First-principles data

Task: estimate the r2SCAN+rVV10 result for orthorhombic AgAu<sub>2</sub>GeSe<sub>4</sub> in No. 23.
Answer: unscreened plasma energy of free electrons 1.65 eV, least unscreened plasma energy over polarisations 1.58 eV, lowest plasmon 13.94 eV, sunlight absorbed by an opaque piece 70 %, daylight through a 10 nm film 55 % and width of hyperbolic range 0.00 eV

Q: What does r2SCAN give for tetragonal Sc<sub>5</sub>Ir<sub>4</sub>Cu in No. 123?
A: The reflectance (450 nm) is 33 %, the reflectance (550 nm) is 52 %, the reflectance (633 nm) is 65 % and the reflectance (650 nm) is 66 %.

Q: What does r2SCAN give for orthorhombic Ti<sub>4</sub>Co<sub>3</sub>Zn in No. 47?
A: The bulk modulus is 148 GPa.

Q: What does r2SCAN+U give for Eu2FeSbO6 in C2/m?
A: The electrons per atom (filled shells, Eu 5d) is 1.0, the band centre from the Fermi level (filled shells, Eu 5d) is -4.62 eV, the electrons per atom (filled shells, Eu 4f) is 6.6, the band centre from the Fermi level (filled shells, Eu 4f) is -0.67 eV, the electrons per atom (filled shells, Fe 3d) is 6.1 and the band centre from the Fermi level (filled shells, Fe 3d) is -4.04 eV.

Q: What does HSE06 give for monoclinic Cs<sub>3</sub>KAu<sub>2</sub>Sb<sub>2</sub> in No. 6?
A: The computed band gap is 1.5 eV.

Q: What does r2SCAN give for cubic NiHg<sub>4</sub> in No. 229?
A: The bulk modulus is 68 GPa.

Task: estimate the r2SCAN result for orthorhombic Ca<sub>2</sub>Au<sub>2</sub>Hg<sub>3</sub> in No. 65.
Answer: interband ε2 (0.5 eV) 69, interband ε2 (0.75 eV) 42, interband ε2 (1 eV) 41, interband ε2 (1.25 eV) 27, interband ε2 (1.5 eV) 27 and interband ε2 (2 eV) 17

Task: estimate the r2SCAN result for hexagonal Ti<sub>3</sub>Rh<sub>3</sub>Ge<sub>2</sub>Si in No. 189.
Answer: mean Bader basin volume (Ti) 10.3 Å³, mean Bader basin volume (Rh) 18.2 Å³, mean Bader basin volume (Ge) 17.5 Å³ and mean Bader basin volume (Si) 12.2 Å³

Q: What does r2SCAN give for Y2Cu3Zn5 in P-4m2?
A: The electrons per atom (filled shells, Y 4d) is 2.5, the band centre from the Fermi level (filled shells, Y 4d) is -2.18 eV, the electrons per atom (filled shells, Cu 3d) is 9.8, the band centre from the Fermi level (filled shells, Cu 3d) is -3.22 eV, the electrons per atom (filled shells, Zn 3d) is 10 and the band centre from the Fermi level (filled shells, Zn 3d) is -7.46 eV.

Task: estimate the r2SCAN result for orthorhombic Y<sub>2</sub>Pt<sub>5</sub>Cu<sub>5</sub> in No. 47.
Answer: states at Fermi level with spin-orbit coupling 0.40 per eV per atom and cohesive energy with spin-orbit coupling 5.06 eV/atom

Task: estimate the r2SCAN+rVV10 result for orthorhombic Sr<sub>2</sub>ZrTe<sub>4</sub> in No. 55.
Answer: nearest neighbours (Zr–Te) 2.88 Å and nearest neighbours (Sr–Te) 3.24 Å

Task: estimate the r2SCAN result for VMoIrPt in Pmmm.
Answer: mean Bader charge (V) 1.19 e, mean Bader charge (Mo) 0.76 e, mean Bader charge (Ir) -0.90 e and mean Bader charge (Pt) -1.04 e

Task: estimate the r2SCAN result for monoclinic Tb<sub>2</sub>Rh<sub>3</sub>Si<sub>5</sub> in No. 15.
Answer: reflectance (450 nm) 41 %, reflectance (550 nm) 44 %, reflectance (633 nm) 46 % and reflectance (650 nm) 47 %

Task: estimate the r2SCAN+rVV10 result for tetragonal Ba<sub>4</sub>In<sub>2</sub>Se<sub>2</sub>S<sub>5</sub> in No. 127.
Answer: distance to the next valence band 0.00 eV

Q: What does r2SCAN+U give for monoclinic Sr<sub>3</sub>LaMn<sub>2</sub>W<sub>2</sub>O<sub>12</sub> in No. 4?
A: The electron mass (along b) is 0.82 m_e and the electron mass (along a) is 1.1 m_e.

Q: What does HSE06 give for monoclinic Ge<sub>2</sub>VO<sub>6</sub> in No. 15?
A: The computed least direct gap is 2.89 eV.